Computed values

* Langmuir–Hinshelwood step MoOF4* + Zn* → MoOF3* + ZnF* on the (110) surface of Mo precovered with 14.3 Zn per nm², A = 1.12 nm²: optB88-vdW//rev-vdW-DF2 (remark: the same calculation in rev-vdW-DF2 missed its lab check on clean surfaces' barriers; the barrier may be too low, as DFT didn't follow the whole path; DFT didn't follow the whole path) transition-state energy relative to the separately adsorbed reactants 0.06 eV
* reaction Ir(EtCp)(chd)* + O* → Ir(EtCp)* + cyclo[CH(O)CHCH2CH2CHCH]* on Ir(100), chd: 1,3-cyclohexadiene: r2SCAN+rVV10//rev-vdW-DF2 (remark: the same calculation in rev-vdW-DF2 missed its lab check; an adsorbed state has a lower form, perhaps behind a barrier; the path may rise further; only an estimate, as no saddle converged) transition-state energy relative to the separately adsorbed reactants 1.40 eV
* reaction CHCHO* + O* → CHCO* + OH* on the Rh(100) surface: rev-vdW-DF2 (remark: this method missed its lab check) transition-state energy relative to the separately adsorbed reactants 1.57 eV
* reaction Zr(N(CH3)2)4* + H* → Zr(N(CH3)2)3* + HN(CH3)2* on Al-terminated D023-ZrAl3(110): RPBE//rev-vdW-DF2 transition-state energy relative to the separately adsorbed reactants 1.30 eV